DFT results

When a free-standing (001) film of 6 cation layers cut from antipolar orthorhombic (Pbca) Hf0.5Zr0.5O2 (indexed on a 10.0 × 5.2 × 5.1 Å cell, Hf and Zr in alternate planes, bare, doped with 1 Si for Hf per 53 Å² cell, dopants in the outermost cation layer) is calculated with one-shot HSE06 on r2SCAN+rVV10 orbitals and geometries (remark: the same calculation in r2SCAN+rVV10 missed its lab check), the segregation energy relative to the film center (negative = favorable) is -2.625 eV per Si.